Simulation summary

formula & system & theory & remark & shortest bond from adsorbate O to surface Cu [Å] \\
\hline
O3 adsorbed on Cu(100), with half a layer of Cl in fourfold hollows (c(2×2)) & coverage 0.99 per nm², intact & rev-vdW-DF2 & at best metastable, as a reacted form is lower in r2SCAN+rVV10; a bond of the surface opens & 1.97 \\